Computed values

## SiOCH, modeled as methylated amorphous SiO2 with 2.8 Si-CH3 and 1.4 OH per nm², reaction [C4H10O3P]* + Ru(PhEt)(Et-chd) → [C4H10O3P]Ru(PhEt)* + Et-chd (Ru(PhEt)(Et-chd) = (1-ethyl-1,4-cyclohexadiene)(ethylbenzene)ruthenium) at a full inhibitor layer of butylphosphonic acid (bound by BuPO3H2 + OH* → PC4H10O3* + H2O; 0.7 per nm²), 1.45 nm² surface unit cell, gas-phase pressure of 10 Pa
transition-state theory on rev-vdW-DF2//r2SCAN+rVV10 results
remark: not checked against measurements; from a constrained structure, not a true saddle; one patch of a glass that a learned potential made; the constraint may raise the top; the products lie above the transition state; the slab may have a lower form; with estimated vibrations
base-10 logarithm of the per-site net rate in s⁻¹ at 150 °C, assuming no competing reactions: -28.2
base-10 logarithm of the per-site net rate in s⁻¹ at 250 °C, assuming no competing reactions: -23.2
base-10 logarithm of the per-site net rate in s⁻¹ at 350 °C, assuming no competing reactions: -19.9